DFT results

Task: estimate the transition-state theory on rev-vdW-DF2//r²SCAN+rVV10 (no better than guessing on published processes) result for the initial uptake of tetrakis(dimethylamido)molybdenum with no inhibitor on bare Mo(110) versus AlN(0001), with NH2 on three in four of the top Al atoms and NH3 on the rest (precursor at 10 Pa) (remark: this method missed its lab check on sticking probabilities; first steps on ideal surfaces, not a film's selectivity; this approach missed its lab check on selectivity; uptake on AlN may be too low; uptake on Mo(110) may be too high).
Answer: log10 of the uptake rate ratio of Mo(110) to AlN at 150 °C 23.2, log10 of the uptake rate ratio of Mo(110) to AlN at 250 °C 20.4 and log10 of the uptake rate ratio of Mo(110) to AlN at 350 °C 18.5